First-principles data

Compound & Symmetry & Case & Functional & Remark & Surface energy γ [J/m^2] \\
\hline
CrBr2(001) & P42/mnm & 7.5 Å film & r²SCAN & - & 0.57 \\
YAu2(001) & I4/mmm & 4.5 Å film & HSE06 & doubtful: it includes the strain energy of another functional's geometry & 1.13 \\
C54 RuAl2(100) & - & 8.2 Å film & r²SCAN & - & 2.60 \\
InGa2Al2N5(110) & I4mm & 6.4 Å film & PBEsol & - & 0.91 \\
GaAl2B2N5(010) & Imm2 & 21.4 Å film & HSE06 & - & 2.97 \\
ZnMoF6(11-20) & R-3 & 5.2 Å film & r2SCAN+rVV10 & - & 0.59 \\
Ba2ZnSn(110) & Fm-3m & 11.6 Å film & HSE06 & doubtful: it includes the strain energy of another functional's geometry & 0.46 \\
Au2AgSn4(10-11) & R-3m & 11.6 Å film & PBEsol & - & 0.59 \\
CoPdSb2 & P-3m1 & (10-10) surface, 10.3 Å film & PET-OMat-S (machine-learned potential) & - & 0.76 \\
GaAl3BAs5 & R3m & (11-20) surface, 5.8 Å film & HSEsol & doubtful: it includes the strain energy of another functional's geometry & 0.74 \\
Sr2MgNiIn6(10-10) & P-3m1 & 12.0 Å film & r²SCAN & doubtful: the cells may differ in a second way, such as a distortion that only some of them made, so their differences needn't come from the stated change & 0.56 \\
RbScO2(110) & I-42d & 4.2 Å film & SevenNet-0 (machine-learned potential) & - & 0.91 \\
Pt6Ga8Si(10-11) & R-3 & 11.7 Å film & HSE06 & doubtful: it includes the strain energy of another functional's geometry & 1.33 \\
TiNbVSn & F-43m & (110) surface, 4.5 Å film & r²SCAN & doubtful & 1.81 \\
CaYCu2Ga4(110) & Amm2 & 7.1 Å film & LDA & doubtful: it includes the strain energy of another functional's geometry & 1.50 \\
CaMgLa2(110) & P4/mmm & 8.5 Å film & r2SCAN+D3(BJ)-ATM & - & 0.80 \\